Calculated properties

| Crystal | Space group | Method | Result |
|---|---|---|---|
| Hf4PtZn3 | Pmm2 | r2SCAN meta-GGA | ratio of absorption cross-section to particle volume for a small sphere suspended in water at wavelengths of 400 to 700 nm 21 μm²/μm³; ratio of absorption cross-section to particle volume for a small sphere suspended in water at wavelengths of 700 to 1350 nm 5.6 μm²/μm³ |
| Zn<sub>5</sub>PtPd<sub>2</sub> | I4/mmm, tetragonal | r2SCAN meta-GGA | ratio of absorption cross-section to particle volume for a small sphere suspended in water at wavelengths of 400 to 700 nm 28 μm²/μm³; ratio of absorption cross-section to particle volume for a small sphere suspended in water at wavelengths of 700 to 1350 nm 2.3 μm²/μm³ |
| C<sub>5</sub>H<sub>5</sub>BF<sub>3</sub>NO | P-1, triclinic | r2SCAN+rVV10 | elastic constant C<sub>45</sub> -1.0 GPa; elastic constant C<sub>46</sub> 2.2 GPa; elastic constant C<sub>56</sub> 1.3 GPa |
| MgZr4Cu | P4/mmm | r2SCAN meta-GGA | imaginary part of the dielectric constant due to interband transitions at 3 eV 15; imaginary part of the dielectric constant due to interband transitions at 5 eV 7.1 |